crystal & system & theory & remark & result \\
\hline
glassy CaMgSi2O6 & one N2 molecule & PBE0-D3(BJ) on r²SCAN+rVV10 geometries & not checked against measurements; a learned potential made the glass & solution energy at the lowest site (from the free gas, negative if bound, median over 5 cells) 0.60 eV \\
amorphous InGaZnO_x (In/Ga/Zn molar ratio 2/1/3) & O atom (bonded to 1 In, 1 Ga and 1 Zn; 3.80 Å from the defect) at an O vacancy with one H 2.6 Å away (charge -1; as H on metal; the missing O was bonded to 3 In and 1 Zn; the metals nearest to the vacant site are In at 1.8 Å, Zn at 2.3 Å, In at 2.3 Å, In at 2.6 Å and Zn at 2.8 Å) & r2SCAN & not checked against measurements; a learned potential made the glass; it may ionize in a larger cell; metals trap two of the electrons, and in HSE06 such forms are almost never as stable as charge +1; without the cell's charged background, about 0.2 eV higher per unit of positive charge; with the core hole its sign may differ & initial-state O 1s binding-energy shift (relative to its element's mean in the defect-free film) 0.11 eV; initial-state O 1s binding-energy shift (relative to the same atom without the defect) 0.00 eV \\
low-density amorphous InGaZnO4 (4.75 g/cm³) with an O vacancy & N = 168 atoms, sample 7, E_F − E_CBM = 0, with respect to ½O2 & DD-PBE0 & a learned potential made the glass; not checked against measurements & formation energy at the most stable site (charge 0) 2.37 eV \\
clean β-Ga2O3(010) surface & Mo atom (in F4Mo; bonded to 4 F, and to 2 O of the surface) of reacted MoF6 (split into F4Mo (on Ga and O) and 2 × F (on Ga)), adsorbed at an areal density of 0.73/nm² & r²SCAN+rVV10 & the surface is metastable, as it has a lower form; other products may be lower & shortest bond length Mo-F 1.82 Å; longest bond length Mo-F 2.15 Å; shortest bond length Mo-O (to the surface) 1.75 Å; longest bond length Mo-O (to the surface) 1.81 Å; height above the adsorbate-free surface's top heavy atom 1.5 Å \\
4H-SiC(11-20)/SiO2 interface structure & O atom (bonded to 3 Si at 1.73 to 1.96 Å; 0.4 Å from the defect's centre; 1.1 Å into the 4H-SiC from the interface) at a C vacancy (charge 0; 0.8 Å into the 4H-SiC from the interface) in a stack & PBEsol ΔSCF on HSE06 geometries & atoms' shifts narrowly missed their lab check; one small model of the interface; atoms move off their sites & core-level O 1s binding-energy shift (relative to the same atom without the defect) 0.92 eV; initial-state part of the O 1s shift (relative to the same atom without the defect) 1.06 eV; final-state (screening) part of the O 1s shift (relative to the same atom without the defect) -0.14 eV \\
N(CH3)2 ligand loss, Al(N(CH3)2)2(C5H5)(ads) → Al(N(CH3)2)(C5H5)(ads) + N(CH3)2(ads), on the Al-terminated NiAl(100) surface & - & harmonic transition-state theory on rev-vdW-DF2 & this method missed its lab check on barriers; an adsorbate's ring lies on the surface, and has nearly left its metal & log10 of the forward rate constant in s⁻¹ (200 °C) 5.0; log10 of the forward rate constant in s⁻¹ (300 °C) 6.5; log10 of the forward rate constant in s⁻¹ (400 °C) 7.5; log10 of the backward rate constant in s⁻¹ (300 °C, per site at unit coverages) 4.0 \\
HfO2/SiO2 gate stack on Si0.75Ge0.25(001) biaxially strained to Si & Si atom (bonded to 1 H at 1.47 Å, 2 Si at 2.34 to 2.35 Å and 1 Ge at 2.38 Å; bonded to the added H; 4.6 Å into the Si0.75Ge0.25 from the Si0.75Ge0.25/SiO2 interface at the channel's upper face) at a Si vacancy with added 4 H (charge 0; 3.0 Å into the Si0.75Ge0.25 from the Si0.75Ge0.25/SiO2 interface at the channel's upper face) in a stack & r²SCAN ΔSCF on HSE06 geometries & atoms' shifts narrowly missed their lab check; one small model of the interface; the alloy is an ordered stand-in; the frozen core made Si's shifts 12% too large in test molecules & core-level Si 2p binding-energy shift (relative to the same atom without the defect) -0.14 eV \\
Ta segregated to the coincidence interface between Cu(111) and Ti(0001) & solute on the most compressed Cu position, 1 solute per 0.66 nm² of interface area, 4:3 surface unit-cell matching, 30° relative rotation, Ti strains -0.6% and -0.6% & r2SCAN & not checked against measurements; an idealized interface, with no sites tried inside the Ti & segregation energy from a substitutional site in bulk Cu (negative if bound) -0.07 eV \\
a single Cl adatom on Mo(211) & - & transition-state theory on r²SCAN+rVV10 & this method missed its lab check on barriers; the slab's magnetism may be an artefact & rate per path of hopping in the second easiest direction (25 °C) 13 s⁻¹; rate per path of hopping in the second easiest direction (100 °C) 2900 s⁻¹; rate per path of hopping in the second easiest direction (250 °C) 1.3e+06 s⁻¹; rate per path of hopping in the second easiest direction (400 °C) 4e+07 s⁻¹ \\
α-AlF3(11-20) & reaction AlBr2* + F* + HBr(g) → AlBr3* + HF(g) at a top Al atom (originally bonded to 5 F), 1.39 nm² cell & RPBE//r²SCAN+rVV10 & not checked against measurements; a state may be metastable & reaction energy of the ligand's uptake 0.76 eV \\
Ti(CH3)Cl3* + AlCl2* → Ti(CH3)Cl2* + AlCl3* step on the (110) surface of Al3Ti with Al termination & - & optB88-vdW//rev-vdW-DF2 & this method puts whole depositions too far uphill & reaction energy (each species adsorbed separately) 0.17 eV \\
LaCl3 (10-10) surface & reaction La(C2H5)2* + Cl* + C2H6(g) → La(C2H5)3* + HCl(g) at a top La atom (originally bonded to 8 Cl), in-plane supercell area: 1.96 nm2 & HSE06-D3(BJ)//r²SCAN+rVV10 & not checked against measurements & reaction energy of the ligand's uptake 3.30 eV \\
hydroxylated (101) face of α-cristobalite SiO2 with 4.9 OH nm⁻² present as single silanols & band of the Hf-O stretch of OH bonded to Hf (mixed with the bend of OH bonded to Hf and Si; the 2nd highest in wavenumber of 3 such; one mode per cell) at the reacting site after the step O-Hf(C5H5)(OH)2* + H2O → O-Hf(OH)3* + CpH (earlier: HfCp(NMe2)3 binds at O-H and loses NMe2 as HNMe2, then H2O replaces the grafted group's NMe2 with OH, releasing HNMe2 (twice)), slab model with a cell area of 1.6 nm² & PBEsol & such values missed their lab check in r2SCAN+rVV10; the product may have lower forms; less sure, as it couples to atoms that were held & harmonic wavenumber 606 cm-1 \\
amorphous HfO2 film surface carrying 6.7 fluorine atoms per nm² & ligand transfer F* + GaCl3 → Cl* + GaFCl2, which hands Cl to a top Hf atom (originally bonded to 5 F and 1 O), in-plane supercell area: 1.19 nm2 & rev-vdW-DF2//r²SCAN+rVV10 & not checked against measurements; one patch of a glass that a learned potential made; the surface is metastable, as it has a lower form & energy of the most strongly bound state found (relative to the separated reactants) -1.30 eV; reaction energy (from the most strongly bound state found to the separated products) 1.90 eV \\
amorphous InGaZnO_x (In/Ga/Zn molar ratio 3/2/1) & O atom (bonded to 1 In and 2 Ga; 3.82 Å from the defect) at an O vacancy (charge 0; the missing O was bonded to 1 In and 2 Ga; nearest metals In at 1.7 Å, Ga at 1.8 Å, Ga at 2.6 Å, Ga at 3.1 Å and In at 3.8 Å) & HSE06 on r²SCAN geometries & such values missed their lab check; a learned potential made the glass & quadrupole coupling C_Q of ¹⁷O 6.23 MHz \\
Ruddlesden-Popper Ca4Hf3O10 & (001) film at 0% biaxial strain, space group P21/c, the ideal Ruddlesden-Popper cell's axes a ≤ b, single domain at 0 K and fixed strain & PBEsol & not checked against measurements; the Ruddlesden-Popper cell can't hold tilts that may lower it & mean static permittivity 24.6; static permittivity normal to the film 23.9; static permittivity along a 24.9; static permittivity along b 24.9; static permittivity along c 23.9 \\